adsorbed ClF3 on a fluorinated monoclinic ZrO2 (-111) surface carrying 18.0 F atoms per nm², molecular adsorption, coverage 0.75 nm⁻²; HSE06-D3//r2SCAN+rVV10 (remark: not checked against measurements; partly dissociated, with a bond stretched by over 18%; the surface is metastable, as it has a lower form; a bond of the surface opens); adsorption energy, negative when adsorption is favourable -0.82 eV